DFT (LDA) gives MnSn2 [I4/mcm] a mean density of states in a window of roughly ±0.4 eV centred on EF of 0.683 states/eV per atom, a spin polarization near the Fermi level of -23.06 % and a largest local magnetic moment (spin contribution) of 2.031 μ_B. When it is measured, the ordered moment is 2.3 μB (tetragonal, for Mn, neutron diffraction).

rMS-RPBEl predicts that an antimony-for-germanium substitution (Sb_{Ge}) in GeO2 [I-4] (1 in every 12 substituted) has a total magnetic moment per cell of 1 μ_B and a largest local magnetic moment (spin contribution) of 0.222 μ_B.

DFT (r2SCAN) predicts that bismuth replacing aluminum in rhombohedral Al₆Ge₅ [#167] (Bi doping level: 8.33%) has a lattice parameter c of 11.76 angstrom, an average nearest-neighbor distance at the 5-coordinate dopant site of 2.909 angstrom and a ΔV/V (per-atom volumes) of 3.873 %.

MACE-MPA-0 (machine-learned potential) gives Ga substituting for B (10-fold site) in Mo5B3 [Fmmm] (1 in 12) an energy of substitution of 0.44 eV.